formula, system, theory, remark, result
the gas-phase dissociative ionization e⁻ + AsOF3 → AsF3⁺ + O + 2 e⁻, -, B2GP-PLYP-D3(BJ)//ωB97X-D3(BJ), not checked against measurements, thermochemical threshold at 0 K 15.04 eV
amorphous MoO3 with 4.1 OH per nm² (a model of molybdenum's native oxide) versus amorphous SiO2 with 4.1 OH per nm², "initial uptake of dichlorobis(cyclopentadienyl)hafnium with no inhibitor, precursor at 10 Pa", transition-state theory on HSE06-D3(BJ)//r2SCAN+rVV10 (no better than guessing on published processes), "r2SCAN+rVV10 missed its lab check on sticking probabilities; first steps on ideal surfaces, not a film's selectivity; one patch of a glass that a learned potential made; the limits are for a further step that takes 1 s or no time; the reference surface relaxed to a lower form; the slab has a lower form; this approach missed its lab check on selectivity; uptake on SiO2 may be too low; uptake on oxidised Mo is rough", "lower limit of log10(uptake rate on oxidized Mo / uptake rate on SiO2) at 150 °C 0.0; upper estimate of the log10 relative uptake rate, surface-oxidized Mo versus SiO2, at 150 °C 1.8"